Task: estimate the PBE result for substitutional C on the B site ($\mathrm{C_{B}}$) (site 3 of 3) in W$_3$NbB$_4$ in Amm2, orthorhombic (1 in 12).
Answer: lattice constant a 6.184 Å, lattice constant b 3.209 Å, lattice constant c 8.578 Å, mean distance from the doped site to its 2 nearest neighbours 1.821 Å and change in volume per atom -0.433 %

Q: What does PBE give for AlNbTiC in P$\bar{6}$m2, hexagonal?
A: The lattice constant a is 3.076 Å, the lattice constant c is 13.90 Å, the density is 5.239 g/cm³, the mean distance to the nearest neighbour is 2.322 Å and the shortest distance between two atoms is 2.109 Å.

Q: What does PBEsol give for P substituting for N in Ti4C3N in R-3m (1 in 4)?
A: The lattice constant a is 3.058 Å, the lattice constant c is 29.91 Å, the mean distance from the doped site to its 6 nearest neighbours is 2.298 Å and the change in volume per atom is 3.570 %.

Task: estimate the PBE result for substitutional Al on the Hg site ($\mathrm{Al_{Hg}}$) (site 3 of 5) in Hg$_5$CdS$_6$ in Pm, monoclinic (20% Al).
Answer: lattice constant a 7.307 Å, lattice constant b 4.167 Å, lattice constant c 10.34 Å, mean distance from the doped site to its 4 nearest neighbours 2.367 Å and change in volume per atom -1.883 %